First-principles data

| Compound | Symmetry | Theory | Resistivity times mean free path along worst axis [×10⁻¹⁶ Ω m²] |
|---|---|---|---|
| Y4Ir2Ag | R-3m | DFT-r2SCAN | 15.2 |
| Nb9Mo | P21/m | DFT-r2SCAN | 7.74 |
| HfTa2Nb | Immm | DFT-r2SCAN | 7.90 |
| Ag2Te2Se | P-1 | r2SCAN+rVV10 | 237 |
| Sc2ZnGa3 | #156 | DFT-r2SCAN | 51.8 |
| ZrIr4Zn2Ge | #123 | DFT-r2SCAN | 28.7 |
| Ca2Rh3GaSi4 | #115 | DFT-r2SCAN | 31.8 |
| Sc6C2O | C2/m | DFT-r2SCAN | 79.1 |
| LaN2 | #15 | DFT-r2SCAN | 30.6 |
| Mg16HfAl12 | R3m | DFT-r2SCAN | 25.0 |
| La2Co2Ni | #12 | DFT-r2SCAN | 41.6 |
| PtCuAu6 | #123 | DFT-r2SCAN | 12.5 |